Simulation summary

PBEsol predicts that the W monomer on a monolayer of Ru strained pseudomorphically to Ta(110) (remark: the same calculation in r2SCAN+rVV10 missed its lab check on metal adatoms; the adatom is metastable, as it's lower once it enters or rearranges the surface; the adatom is partly embedded, or the surface buckles under it; the clean slab's structure differs between functionals; the added element's arrangement is assumed) has an adsorption energy relative to the free atom (negative = bound) of -8.180 eV.
r²SCAN+rVV10 predicts that a single B adatom on W(100) (remark: not checked against measurements; the program warned about an electronic state; the slab's magnetism may be an artefact) has an adsorption energy relative to the free atom (negative = bound) of -7.967 eV.